Simulation summary

When the Ge–Zn complex (Ge$_\text{Si}$–Zn$_\text{Si}$) in diamond cubic elemental silicon in Fd-3m (charge +1, spin 3/2, about C3v symmetry, nucleus: Si with 4 Si at 2.36 Å, 6.01 Å from the atom with the most spin, mean of 3 alike) is calculated with HSE (remark: the ground state is unsure; probably depends on the cell's size; sensitive to the k-mesh), the net spin on the atom (in its Voronoi cell) is 0.035 electrons, the net s spin on the atom (in its PAW sphere) is 0.001 electrons, the net p spin on the atom (in its PAW sphere) is 0.015 electrons and the net d spin on the atom (in its PAW sphere) is 0.001 electrons.